DFT results

Q: What does r2SCAN+rVV10 give for the reaction BuPO3H2 → O2P(OH)Bu* + H* (by O-H scission, opening one of the surface's Si-O bonds; BuPO3H2 = butylphosphonic acid) on methylated amorphous SiO2 (a model of SiOCH), with 2.8 Si-CH3 and 1.4 OH per nm² (1.45 nm² cell) (remark: one patch of a glass that a learned potential made; the slab may have a lower form)?
A: The length of the new H-O bond in the product is 1.01 Å and the length of the new O-Si bond in the product is 1.68 Å.

Task: estimate the HSE06 on r2SCAN geometries result for an In atom (neighbours O at 2.08, 2.12, 2.15, 2.22 and 2.23 Å; nearest metal Ga at 3.13 Å; 4.61 Å from the defect) at an O vacancy (charge +1; the missing O was bonded to 1 Ga and 2 Zn; nearest metals Ga at 1.7 Å, Zn at 2.0 Å, Zn at 2.1 Å, Zn at 3.0 Å and Ga at 3.5 Å) in amorphous indium gallium zinc oxide with an atomic ratio of In:Ga:Zn = 2:1:3 (remark: not checked against measurements; a learned potential made the glass; this method's Ga and In couplings were 30 to 70% too small in two measured radicals; the isotropic part lacks core polarization; this form is never the stable one in HSE06).
Answer: isotropic ¹¹⁵In hyperfine coupling 71.7 MHz, principal ¹¹⁵In hyperfine value (smallest in size) 69.3 MHz, principal ¹¹⁵In hyperfine value (middle in size) 69.6 MHz and principal ¹¹⁵In hyperfine value (largest in size) 76.3 MHz